DFT results

According to DFT-HSE06, a substitutional In atom in metallic silver [Fm-3m] (substituted fraction x = 1/27) has an energy of substitution of -0.28 eV.
According to SevenNet-0+D3(BJ) (machine-learned potential), P substituting for Se (site 6 of 6) in WMo3Se6Te2 [Cm] (1 in 12) has an energy of substitution of 0.62 eV.
At the DFT-PBEsol level, Zr-site Hf (next to 6 Au and 4 Pt) in Zr2PtAu3 [P4mm] (substituted fraction x = 1/8) shows an energy of substitution of -0.01 eV.
At the PET-MAD-S 1.6 (machine-learned potential) level, Ag-site In in gamma-CuTi-type TiAg (substituted fraction x = 1/16) shows an energy of substitution of -0.30 eV.
At the DFT-HSE06 level, Al-site Bi in beta1-Cu3Al (substituted fraction x = 1/8) (remark: doubtful) shows an energy of substitution of 1.90 eV.
According to BLYP, Mg-site Al in MgTaRuIr [F-43m] (substituted fraction x = 1/8) (remark: doubtful: it includes the strain energy of another functional's geometry) has an energy of substitution of -0.37 eV.
At the MACE-MPA-0 (machine-learned potential) level, C-site Ge (next to 3 Si and 1 Ti) in NbTi2SiC4 [P3m1] (substituted fraction x = 1/16) shows an energy of substitution of 0.57 eV.
At the DFT (LDA) level, Mg substituting for Bi in Ba2BiTaO6 [C2/m] (1 in 4) (remark: doubtful: it includes the strain energy of another functional's geometry) shows an energy of substitution of -2.82 eV.